Simulation summary

compound & space group & case & theory & remark & result \\
\hline
tetragonal RuRh$_{2}$Al$_{3}$ & P4/mmm, tetragonal & Pb$_{Al}$ center (8-fold site), 1 in 12 & r2SCAN+rVV10+SOC & - & mean density of states in a window of roughly ±0.4 eV centred on E$_{F}$ 0.257 states/eV per atom \\
ScCuGa2 & Cmcm & (010) surface, 9.6 Å film & optPBE-vdW & - & mean density of states in a window of roughly ±0.2 eV centred on E$_{F}$ 0.510 states/eV per atom \\
tetragonal Sc$_{3}$PtNi$_{2}$ & P4/mmm, tetragonal & Lu$_{Sc}$ center (8-fold site), 1 in 12 & r2SCAN+rVV10 & - & mean density of states in a window of roughly ±0.4 eV centred on E$_{F}$ 0.610 states/eV per atom \\
monoclinic Hf$_{4}$Nb$_{2}$Al$_{3}$C$_{3}$ & C2/c, monoclinic & V$_{Hf}^{×}$ center (site 1 of 2), 24-atom cell, from the pure elements & OFR2 & doubtful: it includes the strain energy of another functional's geometry & formation energy E$_{f}$ 4.99 eV \\
monoclinic Mg$_{2}$Cd$_{3}$ZnTe$_{6}$ & Cm, monoclinic & V$_{Mg}^{×}$ center (site 2 of 2), 36-atom cell & HSE & - & calculated max. energy gap near E$_{F}$ 1.986 eV; calculated energy gap between occupied and unoccupied states 0.000 eV \\
hexagonal La$_{2}$RuCo$_{3}$ & P6$_{3}$/mmc, hexagonal & Ir$_{Ru}$ center, 1 in 6 & HSE & - & mean density of states in a window of roughly ±0.4 eV centred on E$_{F}$ 0.564 states/eV per atom \\
Ni5S8 & C2/m & - & r2SCAN+rVV10 & - & calculated energy gap 0.00 eV \\
rhombohedral La$_{8}$Bi$_{3}$Te$_{4}$Se & R$\bar{3}$m, rhombohedral & Sb$_{Bi}$ center, 1 in 6 & GGA-PBEsol & - & energy of substitution -0.50 eV \\
tetragonal Fe$_{4}$IrCoSi$_{2}$ & P$\bar{4}$m2, tetragonal & - & HSE12s & - & mean density of states in a window of roughly ±0.4 eV centred on E$_{F}$ 0.312 states/eV per atom; spin polarization around the Fermi energy -20.21 %; largest local magnetic moment (spin contribution) 3.316 μ_B \\
Na$_{2}$Tl$_{3}$Br$_{5}$ & - & film with its surfaces parallel to the (100) planes, about 13 Å thick (on the ordered crystal's own axes), with Ag for the outermost Tl & HSE12+SOC & - & electron affinity χ 3.54 eV \\
trigonal Ag$_{5}$Pb$_{2}$O$_{6}$ & P$\bar{3}$1m, trigonal & Al$_{Pb}$ center, 1 in 4 & r²SCAN & - & a-axis length 5.787 Å; lattice parameter c 6.403 Å; mean dopant–neighbour distance over the 6 closest atoms 1.969 Å; relative change in mean atomic volume -6.596 % \\
orthorhombic NbFeGe & Pnma, orthorhombic & - & DFT-LDA & doubtful: it includes the strain energy of another functional's geometry & formation enthalpy -0.49 eV/atom \\